hexagonal NbB2 (#191), vacancy-mediated migration of Ca, substitutional on the Nb site, paired with V_Nb
functional: DFT (r2SCAN)
net Bader charge of the Ca atom in the transition state: 1.18 e
magnetic moment of Ca at the transition state: 0 μ_B
V_rel (saddle point): 7.5 Å^3
nearest calcium-boron distance at the transition state: 2.46 Å
nearest calcium-niobium distance at the transition state: 3.08 Å